Calculated properties

With SOGGA, we obtain for orthorhombic Rb2PtSe2 in Immm ((100) biaxial strain, ε = +1.2%) an energy relative to the unstrained cell of 1.287 meV/atom and a mean in-plane stress, positive in tension of 0.633 GPa.
Calculations on rhombohedral MgZn4Se3Te2 in R3m (under biaxial strain of +2% in the (0001) plane, other dimensions fixed) with HSE06 hybrid DFT yield a computed smallest direct gap of 1.494 eV, an energy relative to the unstrained cell of 7.537 meV/atom and a mean in-plane stress, positive in tension of 2.200 GPa.
With HSE06 hybrid DFT, we obtain for monoclinic Na2HOCl in P2_1/m a computed band gap of 5.66 eV.
With DFT-LDA, we obtain for Cd2HgZnSe4 in Cm (-1.6% biaxial strain in the (001) plane) an energy relative to the unstrained cell of 2.958 meV/atom and a mean in-plane stress, positive in tension of -1.128 GPa.
With r2SCAN meta-GGA, we obtain for orthorhombic C3Si7 in Imm2 a lowest optical phonon at the zone centre (negative if imaginary) of -574.2 cm⁻¹.
With DFT (PBEsol), we obtain for tetragonal Ca2Ir2AlSi in P4mm a volume of 20.3 Å³/atom.
Calculations on tetragonal Ga2GeS in I-42d with GAM yield a volume of 24.4 Å³/atom.
With vdW-DF2, we obtain for monoclinic VAu5 in P2/m ((001) biaxial strain, ε = +1.5%) a net moment of 0.00 μB/atom.
Calculations on tetragonal AgPdCuSn in I-4m2 with HSE06 hybrid DFT yield a lowest optical phonon at the zone centre (negative if imaginary) of 75.86 cm⁻¹.
Calculations on trigonal CaAg2Te2 in P-3m1 with DFT (PBEsol) yield an energy of formation of -0.67 eV/atom.
With r2SCAN meta-GGA, we obtain for rhombohedral Cd4HgSeTe4 in R3m a computed band gap of 0.39 eV.
With r2SCAN+rVV10, we obtain for PtCoO2 in R-3m a volume of 10.1 Å³/atom.